Compound	Case	Method	Remark	Mean length of the stretching bonds [Å]
hydroxylated (101) face of α-cristobalite SiO₂ with 4.9 OH nm⁻² present as single silanols	band of the Hf-Cl stretch of Cl bonded to Hf (mixed with the motion of the slab's own bonds; 3 modes per cell) at the reacting site after the step Al-O-H* + HfCl4 → Al-O-HfCl3* + HCl (earlier: AlMe3 monomer binds at O-H and loses Me as CH4, then H2O replaces the grafted group's Me with OH, releasing CH4 (twice)), cell covering 1.6 square nanometres	rev-vdW-DF2	the product may have lower forms	2.350
Ir(111) (clean)	band of the antisymmetric C-H stretch of CH3 bonded to Pt (4 modes per cell) at the reacting site after the step Pt(MeCp)Me3 → Pt(MeCp)Me2* + Me*, cell covering 1.0 square nanometres	rev-vdW-DF2	other bonds also changed, which the equation doesn't show; the product may have lower forms	1.101
amorphous InGaZnO₄ slab bearing 6.9 OH per square nanometer of surface	band of the O-H stretch of hydrogen-bonded OH bonded to two Zn (one mode per cell) at the reacting site after the step O-SiH3* + H2O → O-SiH2(OH)* + H2 (earlier: SiH3(NiPr2) binds at O-H and loses NiPr2 as HNiPr2), cell covering 1.2 square nanometres	rev-vdW-DF2	one small patch, and a learned potential made the glass; the product may have lower forms	0.983
hydroxylated α-Al₂O₃(0001) (15.3 bridging OH/nm²)	band of the O-H stretch of OH bonded to two Al (the lower in wavenumber of 2 such; 3 modes per cell) at the reacting site before the step Ru(dmbd)(CO)3 → Ru(dmbd)(CO)2* + CO (dmbd = 2,3-dimethylbutadiene), cell covering 1.4 square nanometres	PBEsol	-	0.973